Calculated properties

When an isolated pair of neutral Y and Au atoms (lowest electronic state found, spin-unrestricted) is calculated with scalar-relativistic ωB97M-V (remark: unlike r2SCAN's), the Nα − Nβ at R = 0.6 Å is 2. When an isolated neutral Ge–Zr atom pair (lowest electronic state found, spin-unrestricted) is calculated with scalar-relativistic r²SCAN, the Nα − Nβ at R = 1.3 Å is 2, the Nα − Nβ at R = 1.4 Å is 2, the Nα − Nβ at R = 1.5 Å is 2, the Nα − Nβ at R = 1.6 Å is 2, the Nα − Nβ at R = 1.8 Å is 2 and the Nα − Nβ at R = 2 Å is 2. When an isolated neutral Be–Tl atom pair (lowest electronic state found, spin-unrestricted) is calculated with scalar-relativistic LDA (remark: unlike r2SCAN's), the Nα − Nβ at R = 1.8 Å is 1. When an isolated neutral Li–Rh atom pair (lowest electronic state found, spin-unrestricted) is calculated with scalar-relativistic r²SCAN, the Nα − Nβ at R = 0.8 Å is 0.00, the Nα − Nβ at R = 0.9 Å is 0.00, the Nα − Nβ at R = 1 Å is 0.00, the Nα − Nβ at R = 1.1 Å is 0.00, the Nα − Nβ at R = 1.2 Å is 0.00 and the Nα − Nβ at R = 1.3 Å is 0.00.